## 4H-SiC (space group P63mc), Rh_{i} center, most favourable atomic arrangement for each defect charge
HSE results
remark: the spin is unsure; not checked against measurements
relaxation volume (charge +1, Fermi level at the valence band top): 14.5 Å³
relaxation volume (charge +1, Fermi level at the conduction band bottom): 14.9 Å³
slope of the formation energy with tensile biaxial strain in the (001) plane (charge +1, Fermi level at the valence band top): -458 meV/%
slope of the formation energy with tensile strain under uniaxial stress along [100] (charge +1, Fermi level at the valence band top): -181 meV/%

## monoclinic HfO2 (space group P21/c), Co_{i} center, in the lowest-energy configuration along its migration path
HSE results
remark: a rival form or path lies close; not checked against measurements
relaxation volume (charge 0): 5.8 Å³